Task: estimate the r2SCAN+rVV10//rev-vdW-DF2 result for CC(O)O adsorbed on Ir(100) (remark: the same calculation in rev-vdW-DF2 missed its lab check).
Answer: energy of formation from CH4(g), H2O(g) and H2(g) 3.39 eV

Q: What does r2SCAN+rVV10 give for polar orthorhombic (Pca21) HfO2 with Ba on 3.12% of the cation sites and W on 3.12% of the cation sites (fully relaxed, one Hf30BaWO64 SQS, uniform shift-across (SA) switching path through Pbcm, O passing through the cation planes) (remark: this method missed its lab check; real films switch at far lower fields)?
A: The intrinsic Ec from the steepest slope of the path (forward) is 17.3 MV/cm and the ideal coercive field from the steepest point of the switching energy profile, backward is 19.3 MV/cm.

Q: What does r2SCAN ΔSCF on HSE06 geometries give for an O atom (bonded to 2 Al at 1.70 to 1.72 Å with an angle of 119°; 2.4 Å from the defect's centre; 5.2 Å into the amorphous Al2O3 from the interface at the Ga face (0001) of Al0.25Ga0.75N) at interstitial H (charge -1; 3.4 Å into the amorphous Al2O3 from the interface at the Ga face (0001) of Al0.25Ga0.75N) in a stack of (0001) Al0.25Ga0.75N capped with Al2O3 (remark: atoms' shifts narrowly missed their lab check; one small model of the interface; the glass has partly ordered)?
A: The EB(O 1s, with defect) − EB(O 1s, same atom without defect) is -0.35 eV.

Task: estimate the r2SCAN+rVV10 result for a shorted capacitor of wurtzite Ga0.67Sc0.33N (0001) between Ru-ended RuAl(001) electrodes (8 cation planes thick, ordered alloy with zigzag chains of the rarer cation, CsCl-type RuAl strained to fit the film, single domain) (remark: not checked against measurements; an interface reacted).
Answer: P⊥ (E = 0, mid-film structure, vs. layered hexagonal) 113.4 μC/cm2, D at the film center 111.7 μC/cm2 and εzz at the film center (relative to bulk at the same in-plane lattice) 0.0 %

Task: estimate the RPBE at r2SCAN's lattice result for a complex of a missing B atom and H in an interstitial position in boron nitride (BN) [No. 216] (C3v-symmetric defect, net charge -2).
Answer: d(H–N) at the defect 1.061 Å and H...N separation between the hydrogen of the defect and the closest acceptor it points towards 1.933 Å

Q: What does r2SCAN+rVV10 give for the band of the Hf-Cl stretch of Cl bonded to Hf (2 modes per cell) at the reacting site after the step O-H* + HfCl4 → O-HfCl3* + HCl on α-cristobalite SiO2(101) with 2.4 OSiMe3 and 2.4 OH per nm² (1.6 nm² cell) (remark: such values missed their lab check in r2SCAN+rVV10; one of several forms of this termination; the product may have lower forms; less sure, as it couples to atoms that were held)?
A: The harmonic vibrational frequency (intensity-weighted average) is 385 cm^-1 and the harmonic frequency with H replaced by D is 385 cm^-1.

Task: estimate the r2SCAN+rVV10 result for the band of the Ge-O stretch of O bonded to Ge and Mo (one mode per cell) at the reacting site after the step MoO2Cl* → MoO2* + Cl* (earlier: MoO2Cl2 dissociates at its bond to Cl) on clean p(2×2)-reconstructed Ge(100) surface with asymmetric dimers (1.3 nm² surface cell) (remark: the product may have lower forms).
Answer: harm. freq. 509 cm^-1

Task: estimate the HSE result for a complex of Ta incorporated on the Sn sublattice and a missing Sn atom in rutile tin(IV) oxide [No. 136] (charge -2, spin 1/2, about C1 symmetry, nucleus: O with 2 Sn at 2.07 to 2.10 Å, with the most spin).
Answer: PAW-sphere p spin population of the atom 0.724 electrons

Q: What does HSE give for Sc on Si's site next to Si on C's site in 4H-SiC [P63mc] (4H polytype, charge 0, spin 1/2, on the quasi-cubic site of C and the quasi-cubic site of Si, about C3v symmetry)?
A: The total spin-up minus spin-down population of the C atoms is 0.23 electrons, the total spin-up minus spin-down population of the Sc atoms is 0.17 electrons and the total spin-up minus spin-down population of the Si atoms is 0.60 electrons.

Task: estimate the r²SCAN result for the 108 O atoms in In-Ga-O in the amorphous phase (In:Ga at. ratio 1:1) (quenched sample no. 6, free of defects) (remark: not checked against measurements; a learned potential made the glass).
Answer: O 1s XPS binding energy shift from the all-O average (initial-state approximation, mean of the 4 sites bonded to 1 In and 3 Ga) -0.12 eV

Q: What does ωB97M-V with measured sublimation enthalpies and rev-vdW-DF2's formation energy of the solid give for the reaction 2 Ni(CH2CHCH2)Cp(g) + 31 Al(CH3)2Cl(g) → Ni2Al3(s) + 25/2 AlCp(g) + 31/2 Al(CH3)Cl2(g) + 97/2 H2(g) (remark: this method missed its lab check)?
A: The reaction enthalpy ΔH at T = 298 K is 30.42 eV.

Task: estimate the r2SCAN+rVV10 result for the band of the antisymmetric C-H stretch of CH3 bonded to C (4 modes per cell) at the reacting site after the step Ru(dmbd)(CO)3 → Ru(dmbd)(CO)2* + CO (dmbd = 2,3-dimethylbutadiene) on hydroxylated α-Al2O3(0001) with a bridging OH density of 15.3 nm⁻² (1.4 nm² surface cell) (remark: the product may have lower forms).
Answer: mean bond length ⟨r⟩ of the stretching bonds 1.092 Å and bond-parallel Cartesian force constant k∥ between the two bonded atoms 30.1 eV/Å²